DFT results

Within rSCAN, HfIrAg2 in P4/mmm is found to have a formation enthalpy of -0.18 eV/atom. PdAg$_{3}$Nb$_{8}$ in C2/m was studied in MACE-MPA-0 (machine-learned potential), where its formation enthalpy equals -0.01 eV/atom. Within LDA, Ba3Lu2S6 in I4/mmm is found to have a formation enthalpy of -2.18 eV/atom. Within r2SCAN+D3(BJ), InNbO$_{4}$ (indium niobate) in Cmmm is found to have a formation enthalpy of -2.47 eV/atom. Within rVV10, AlZn$_{2}$CuTe$_{4}$ in I$\bar{4}$2m is found to have a formation enthalpy of -0.36 eV/atom. HgAgNaSiTe$_{4}$ in I$\bar{4}$ was studied in LDA (remark: doubtful: it includes the strain energy of another functional's geometry), where its formation enthalpy equals -0.20 eV/atom. In$_{2}$AuPd$_{5}$ in I4/mmm was studied in r²SCAN, where its formation enthalpy equals -0.48 eV/atom. PbZrF6 in Fm-3m was studied in HSE06, where its formation enthalpy equals -3.40 eV/atom. Within SevenNet-0 (machine-learned potential), ordered CrTe$_{1.5}$Se$_{0.5}$ in P2$_{1}$ is found to have a formation enthalpy of -0.25 eV/atom. Within RPA@r2SCAN, ScWB2 in Amm2 is found to have a formation enthalpy of -0.55 eV/atom. TiZr$_{2}$WN$_{4}$ in Pmm2 was studied in HSE06, where its formation enthalpy equals -1.32 eV/atom. Within LDA, SbNS in P2$_{1}$/c (remark: doubtful: it includes the strain energy of another functional's geometry) is found to have a formation enthalpy of -0.08 eV/atom. ZrCu$_{4}$Te$_{4}$ in I$\bar{4}$2m was studied in BLYP (remark: doubtful: it includes the strain energy of another functional's geometry), where its formation enthalpy equals -0.36 eV/atom. PtCoW in Imm2 was studied in LDA, where its formation enthalpy equals -0.21 eV/atom. Al$_{3}$N$_{2}$As in P6$_{3}$mc was studied in r²SCAN, where its formation enthalpy equals -0.88 eV/atom. YInO$_{3}$ (yttrium indium oxide) in Cm was studied in WC (remark: doubtful: it includes the strain energy of another functional's geometry), where its formation enthalpy equals -2.73 eV/atom. In$_{2}$Pd in I4/mcm was studied in PBEsol, where its formation enthalpy equals -0.42 eV/atom. Within SevenNet-l3i5 (machine-learned potential), PdTa2S4Se2 in C2/m (remark: doubtful: it includes the strain energy of another functional's geometry) is found to have a formation enthalpy of -0.79 eV/atom. NiLa$_{2}$Ba in R3m was studied in BEEF-vdW, where its formation enthalpy equals -0.11 eV/atom. Within vdW-DF3-opt2, AgCuTi$_{4}$Zr$_{2}$N$_{2}$ in I4/mmm is found to have a formation enthalpy of -0.87 eV/atom. Within SevenNet-0 (machine-learned potential), Rh$_{3}$NbGe$_{2}$ in P4/mmm is found to have a formation enthalpy of -0.46 eV/atom. ZnCN$_{2}$ (zinc cyanamide) in I$\bar{4}$m2 was studied in RPA@r2SCAN, where its formation enthalpy equals -0.06 eV/atom. Sc3TiSn2N2 in P3m1 was studied in MACE-MPA-0 (machine-learned potential), where its formation enthalpy equals -1.26 eV/atom. Within SCAN, PdTe$_{3}$Se$_{2}$ in P2/m (remark: doubtful: it includes the strain energy of another functional's geometry) is found to have a formation enthalpy of -0.18 eV/atom.